Calculated properties

ordered RhAs0.8P0.2 (Pmc2_1)
functional: r2SCAN+rVV10
mass per unit volume: 9.27 g/cc
E_hull (compound itself excluded from the hull): 81 meV/atom
cohesion energy: 5.05 eV per atom
D(E_F): 0.43 per eV per atom

ordered Sc0.5In0.5N (P4/mmm)
functional: r2SCAN
mass per unit volume: 6.47 g/cc
cohesion energy: 4.99 eV per atom